Calculated properties

formula; symmetry; case; functional; remark; result
Al3PN2; Cmc2_1, no. 36; (110) surface plane, 10.1 Å thick layer; HSE; -; E_vac − E_CBM 3.04 eV
Cu2ZnGeSe4; I-4; B substituting for Zn, 1 in 4; GGA-PBEsol; -; substitutional energy 2.28 eV
SiGeCO2; C2221; -; rSCAN; doubtful: it includes the strain energy of another functional's geometry; formation energy from the elements -1.23 eV atom⁻¹
palladium platinum selenide (PdPtSe4); P2_1/c, no. 14; -; GGA-PBE; doubtful: it includes the strain energy of another functional's geometry; E_mix (ref. PdSe2 and PtSe2, both Pa-3) 3.712 meV/atom